Calculated properties

Formula	Space group	System	Functional	Remark	E_f(q = -1, E_F = E_VBM) [eV]
carbon (C)	Fd3̄m	substitutional Hf (Hf_{C}), using elemental reference phases for the atomic chemical potentials	HSE06 hybrid DFT	not converged with the cell's size; a hybrid suits this metal reservoir poorly; not checked against measurements	18.29